DFT results

When the uranium zinc phosphide UZn₃P₃ (P6₃/mmc) is calculated with DFT (PBE), the formation energy is -0.42 eV per atom.
We ran DFT (r2SCAN) on the cesium iron palladium arsenide CsFePd₃As₂ (I4/mmm) and found that its formation energy is -0.36 eV per atom.
We ran r²SCAN+rVV10 on Mn₂Li₉P₄H (I4/m) and found that its formation energy is -0.65 eV per atom.
When rubidium hexafluorozirconate (P3̄m1) is calculated with DFT (r2SCAN), the formation energy is -3.68 eV per atom.